DFT results

- tetragonal Fe₆AlGe (#123): r2SCAN+rVV10 electronic DOS in a window of about ±0.2 eV centered on the Fermi energy 0.428 states/eV per atom, spin polarization near the Fermi level 11.29 %, maximum spin magnetic moment on a single atom 2.642 μB
- rock-salt yttrium arsenide: PBEsol electronic DOS in a window of about ±0.2 eV centered on the Fermi energy 0.117 states/eV per atom, isotropic shear modulus μ (Hill approximation) 53.99 GPa, Young's modulus (Voigt–Reuss–Hill average) 133.0 GPa, elastic modulus C11 199.9 GPa, elastic modulus C12 24.05 GPa, elastic modulus C44 38.52 GPa
- PdAu4 (Immm): HSE06 electronic DOS in a window of about ±0.2 eV centered on the Fermi energy 0.272 states/eV per atom
- hexagonal Pt₂Al₃ (#194), at 6 GPa: r2SCAN electronic DOS in a window of about ±0.2 eV centered on the Fermi energy 0.376 states/eV per atom
- delta-AuSn: PBEsol electronic DOS in a window of about ±0.2 eV centered on the Fermi energy 0.328 states/eV per atom, ⟨v_F⟩ 11.54 10⁵ m/s
- tetragonal Ru₄ZnGa₅ (#123): TM electronic DOS in a window of about ±0.2 eV centered on the Fermi energy 0.557 states/eV per atom
- rhombohedral MgVBr₆ (#148): PBEsol+SOC electronic DOS in a window of about ±0.2 eV centered on the Fermi energy 0.637 states/eV per atom, maximum spin magnetic moment on a single atom 1.245 μB, maximum absolute local orbital moment 0.100 μB
- monoclinic Y₃CoC₄ (#12): r2SCAN electronic DOS in a window of about ±0.2 eV centered on the Fermi energy 0.259 states/eV per atom, isotropic shear modulus μ (Hill approximation) 37.34 GPa, Young's modulus (Voigt–Reuss–Hill average) 101.6 GPa, Poisson's ratio ν_H in the Hill approximation 0.360, aggregate compressional wave velocity V_P 5.639 km/s, polycrystalline shear wave velocity 2.637 km/s
- rhombohedral NbCr₄Mo₂ (#166), on the lattice of VCr4Mo2: LAK electronic DOS in a window of about ±0.2 eV centered on the Fermi energy 0.546 states/eV per atom
- hexagonal MoTaS₂Se₂ (#187), +1.6% biaxial strain in the (0001) plane: rev-vdW-DF2 electronic DOS in a window of about ±0.2 eV centered on the Fermi energy 0.500 states/eV per atom, strain-induced change in total energy 6.894 meV per atom, mean biaxial stress (tension positive) 3.502 GPa
- tetragonal Ti₃Fe₂Pd (#123), +3% biaxial strain in the (001) plane, other dimensions held: r2SCAN electronic DOS in a window of about ±0.2 eV centered on the Fermi energy 0.657 states/eV per atom, mean biaxial stress (tension positive) 10.94 GPa
- tetragonal V₂MoAl (#131), -1% uniaxial strain along [110]: PBEsol electronic DOS in a window of about ±0.2 eV centered on the Fermi energy 1.359 states/eV per atom, strain-induced change in total energy 0.295 meV per atom, applied uniaxial stress (σ > 0 for tension) -1.226 GPa
- orthorhombic Ti₂W₂Co₂NiPt (#65), +1% biaxial strain in the (001) plane, other dimensions held: r2SCAN electronic DOS in a window of about ±0.2 eV centered on the Fermi energy 0.907 states/eV per atom, strain-induced change in total energy 4.019 meV per atom, mean biaxial stress (tension positive) 5.014 GPa
- monoclinic W₂Co₂NiRh (#5), -0.8% biaxial strain in the (001) plane: r2SCAN electronic DOS in a window of about ±0.2 eV centered on the Fermi energy 0.949 states/eV per atom, strain-induced change in total energy 2.923 meV per atom, mean biaxial stress (tension positive) -4.709 GPa
- hexagonal mercury(I) iodide (HgI) (#186), at 0.5 GPa: r2SCAN+D3(BJ) (remark: doubtful) electronic DOS in a window of about ±0.2 eV centered on the Fermi energy 0.391 states/eV per atom, ⟨v_F⟩ 3.538 10⁵ m/s
- cubic Zr₃AlC (#221), +0.5% biaxial strain in the (001) plane: N12 electronic DOS in a window of about ±0.2 eV centered on the Fermi energy 0.427 states/eV per atom, strain-induced change in total energy 0.783 meV per atom, mean biaxial stress (tension positive) 1.675 GPa
- L11 silver antimony telluride: HSE06 electronic DOS in a window of about ±0.2 eV centered on the Fermi energy 0.106 states/eV per atom, energy relative to the Cmmm phase -82.42 meV per atom
- hexagonal TaNbIr₆ (#187), +1.5% biaxial strain in the (0001) plane: TM electronic DOS in a window of about ±0.2 eV centered on the Fermi energy 0.361 states/eV per atom, strain-induced change in total energy 14.83 meV per atom, mean biaxial stress (tension positive) 10.41 GPa
- D019 Ti₃Sn (#194), +1.5% uniaxial strain along [0001]: LDA (remark: doubtful: the average over energy may be far from the value at the Fermi level itself, and can even change the other way) electronic DOS in a window of about ±0.2 eV centered on the Fermi energy 1.157 states/eV per atom
- trigonal TiMo₂S₂Se₄ (#156): rev-vdW-DF2 electronic DOS in a window of about ±0.2 eV centered on the Fermi energy 0.283 states/eV per atom
- trigonal SnReMoS₆ (#156): PBEsol+SOC electronic DOS in a window of about ±0.2 eV centered on the Fermi energy 0.437 states/eV per atom, maximum spin magnetic moment on a single atom 0.623 μB, maximum absolute local orbital moment 0.303 μB
- tetragonal ScVIr₆ (#123), +2.25% shear strain between [100] and [001]: r2SCAN electronic DOS in a window of about ±0.2 eV centered on the Fermi energy 0.727 states/eV per atom, strain-induced change in total energy 5.376 meV per atom, shear stress τ 5.260 GPa
- Ti4C3Sn (R-3m), on the lattice of Ti4C3Bi: PBEsol electronic DOS in a window of about ±0.2 eV centered on the Fermi energy 0.438 states/eV per atom
- monoclinic AlNi₂Cu₅ (#12): PBEsol electronic DOS in a window of about ±0.2 eV centered on the Fermi energy 0.398 states/eV per atom
- orthorhombic WMoIrCu (#25), at 5 GPa: LDA electronic DOS in a window of about ±0.2 eV centered on the Fermi energy 0.673 states/eV per atom, ⟨v_F⟩ 4.123 10⁵ m/s
- cubic trinickel silicide (Ni₃Si) (#221): SG4 electronic DOS in a window of about ±0.2 eV centered on the Fermi energy 0.560 states/eV per atom, ⟨v_F⟩ 1.491 10⁵ m/s, isotropic shear modulus μ (Hill approximation) 119.0 GPa, Young's modulus (Voigt–Reuss–Hill average) 306.2 GPa, elastic modulus C11 351.7 GPa, elastic modulus C12 182.8 GPa; vs observed: Young's modulus = 139.3 GPa
- La3Mg4Tb (P4/mmm): PBEsol electronic DOS in a window of about ±0.2 eV centered on the Fermi energy 1.733 states/eV per atom, spin polarization near the Fermi level -41.67 %, maximum spin magnetic moment on a single atom 5.922 μB
- tetragonal Y₃ZrRh₄ (#123), -1% biaxial strain in the (001) plane: PBEsol (remark: doubtful: the k-mesh, or the interpolation on it, may be too coarse) electronic DOS in a window of about ±0.2 eV centered on the Fermi energy 0.490 states/eV per atom
- hexagonal BaCo₂Ge (#194): LDA electronic DOS in a window of about ±0.2 eV centered on the Fermi energy 1.416 states/eV per atom, spin polarization near the Fermi level -38.74 %, maximum spin magnetic moment on a single atom 1.056 μB
- BaRhIrSn2 (I-4m2), +2.4% biaxial strain in the (100) plane, other dimensions held: r2SCAN electronic DOS in a window of about ±0.2 eV centered on the Fermi energy 0.406 states/eV per atom, strain-induced change in total energy 12.60 meV per atom, mean biaxial stress (tension positive) 3.202 GPa
- rhombohedral Sn₂SiGe₂ (#160), -2.4% biaxial strain in the (0001) plane: r2SCAN electronic DOS in a window of about ±0.2 eV centered on the Fermi energy 0.116 states/eV per atom, strain-induced change in total energy 13.68 meV per atom, mean biaxial stress (tension positive) -3.270 GPa
- cubic palladium(II) selenide (PdSe) (#225): rVV10 electronic DOS in a window of about ±0.2 eV centered on the Fermi energy 0.620 states/eV per atom, ⟨v_F⟩ 8.916 10⁵ m/s, energy relative to the R3̄m phase 1.45 meV per atom